Simulation summary

[MACE-MPA-0 (machine-learned potential)] Ru3Pd3Ge2Si (Amm2) (remark: doubtful: it relaxed to a cell whose proportions differ from the given one's by over 8%): minimum optical phonon frequency ω_min at the Γ point (imaginary modes negative) = 52.80 cm⁻¹